Sn0.68Ga0.32O1.84 glass by r²SCAN with HSE06's shift (remark: a learned potential made the glass) -> calculated Tauc gap 2.46 eV, refractive index at 633 nm 2.020
Ge0.34As0.21Se0.45 glass by r²SCAN with HSE06's shift (remark: a learned potential made the glass; this method failed a lab check: Tauc gap, between like materials) -> calculated Tauc gap 1.21 eV